Calculated properties

Calculations on ScMg<sub>5</sub>Rh<sub>6</sub> (Cmmm, No. 65) with r²SCAN yield an absorption cross section per particle volume (C<sub>abs</sub>/V) for a small sphere immersed in water, 400 to 700 nm of 23 μm²/μm³ and an absorption cross section per particle volume (C<sub>abs</sub>/V) for a small sphere immersed in water, 700 to 1350 nm of 6.8 μm²/μm³.
With r²SCAN shifted to the HSE06 gap, we obtain for Fr<sub>2</sub>TcF<sub>6</sub> (Fm-3m, No. 225) a n<sub>∞</sub> of 1.54, a high-frequency dielectric constant of 2.37, a RI at 589 nm of 1.55, an Abbe number V<sub>d</sub> of 67, a direct absorption edge (α = 1 μm⁻¹) of 7.28 eV and a calculated absorption onset relative to the band gap of 2.83 eV.
Calculations on LiMnCrF<sub>6</sub> (P-31c, No. 163) with r²SCAN + SOC yield a local orbital moment on Cr for spin quantisation along the c axis of -0.026 μB and a Cr orbital magnetic moment (spin quantization axis along [1 −1 0]) of -0.025 μB.
With r²SCAN+rVV10, we obtain for C<sub>12</sub>H<sub>18</sub>N<sub>4</sub>Se<sub>2</sub> (C2/c, No. 15) a hull distance of 154 meV per atom, an E<sub>coh</sub> of 4.49 eV/atom and a theoretical density of 1.87 g cm⁻³.
With r²SCAN, we obtain for Y<sub>2</sub>Pd<sub>4</sub>InSn<sub>3</sub> (P-4m2, No. 115) an unscreened free-carrier plasma energy ħω_p of 4.99 eV, a minimum unscreened ħω_p over polarizations of 4.65 eV, a lowest bulk plasmon energy of 12.77 eV, a −ε<sub>1</sub>/ε<sub>2</sub> at 633 nm of 0.49, an absorptance averaged over the solar spectrum in the opaque limit of 40 % and a daylight transmittance of a 10 nm film of 40 %.
With r²SCAN+rVV10, we obtain for C<sub>8</sub>H<sub>20</sub>Cl<sub>4</sub>N<sub>2</sub>Pb (P2<sub>1</sub>/c, No. 14) a stiffness matrix element C<sub>11</sub> of 21.8 GPa, a stiffness matrix element C<sub>12</sub> of 12.4 GPa, a stiffness matrix element C<sub>13</sub> of 10.7 GPa, a stiffness matrix element C<sub>22</sub> of 26.0 GPa, a stiffness matrix element C<sub>23</sub> of 14.7 GPa and a stiffness matrix element C<sub>33</sub> of 27.8 GPa.
Calculations on C9H9NO3S (P-1) with r²SCAN+rVV10 yield a bulk modulus B of 14 GPa.
With HSE06, we obtain for KNiRhBr<sub>6</sub> (P312, No. 149) a calculated minimum vertical gap between the valence and conduction bands of 3.05 eV.
Calculations on CsNdS<sub>2</sub> (R-3m, No. 166) with HSE06 (remark: 4f levels left out) yield a calculated minimum vertical gap between the valence and conduction bands of 3.42 eV.
With r²SCAN+rVV10 shifted to the HSE06 gap, we obtain for In<sub>2</sub>H<sub>2</sub>Te<sub>2</sub>SO<sub>11</sub> (C2/c, No. 15) a n<sub>∞</sub> of 1.85, a high-frequency dielectric constant of 3.43, a RI at 589 nm of 1.89, a birefringence Δn at long wavelengths of 0.028, a birefringence at a wavelength of 589 nm of 0.032 and an Abbe number V<sub>d</sub> of 36.
Calculations on SrPd<sub>4</sub>In<sub>2</sub> (I4/mcm, No. 140) with r²SCAN yield an electric field gradient V<sub>zz</sub> at Sr of 9.88 ×10²¹ V/m², a quadrupole asymmetry parameter for strontium of 0.00, a magnitude of the Sr quadrupole coupling constant of 72.8 MHz, a highest nuclear quadrupole resonance frequency of strontium of 12.1 MHz, an electric field gradient V<sub>zz</sub> at Pd of 6.38 ×10²¹ V/m² and a quadrupole asymmetry parameter for palladium of 0.48.
Calculations on LiTlCrO<sub>4</sub> (P6<sub>3</sub>, No. 173) with r²SCAN shifted to the HSE06 gap yield a n<sub>∞</sub> of 2.06, a high-frequency dielectric constant of 4.25, a RI at 589 nm of 2.16, a birefringence Δn at long wavelengths of 0.017, a birefringence at a wavelength of 589 nm of 0.022 and an Abbe number V<sub>d</sub> of 14.
Calculations on La<sub>6</sub>Ni<sub>2</sub>Rh (P2<sub>1</sub>/c, No. 14) with r²SCAN yield a DOS at the Fermi level of 0.90 per eV per atom.
Calculations on Ca<sub>2</sub>YSbO<sub>6</sub> (R3, No. 146) with r²SCAN yield a mean atomic volume of 13 Å3/atom.
With r²SCAN, we obtain for Y<sub>4</sub>Ni<sub>3</sub>Rh (Pmm2, No. 25) an average Bader volume per Y atom of 16.6 Å3, an average Bader volume per Ni atom of 23.2 Å3 and an average Bader volume per Rh atom of 27.4 Å3.
Calculations on Sr<sub>2</sub>BiPdO<sub>6</sub> (P2<sub>1</sub>/c, No. 14) with r²SCAN yield a Pd–O nearest-neighbor distance of 2.04 angstrom, a Bi–O nearest-neighbor distance of 2.15 angstrom and a Sr–O nearest-neighbor distance of 2.52 angstrom.